Calculations on SnGeS3 (space group P21/m) with rev-vdW-DF2 yield a net magnetization of 0.00 μB/atom.
Calculations on O<sub>7</sub>RuTa<sub>2</sub> (space group P1) with r2SCAN+rVV10 yield a net magnetization of 0.00 μB/atom.
Calculations on Nb<sub>2</sub>Se<sub>5</sub>Ta (space group R3m) with r2SCAN+rVV10 (remark: the magnetic order is undecided) yield a net magnetization of 0.00 μB/atom.
Calculations on NaNi<sub>3</sub>O<sub>6</sub> (space group Pmm2) with r2SCAN+U+rVV10 (remark: the magnetic order is undecided) yield a net magnetization of 0.00 μB/atom.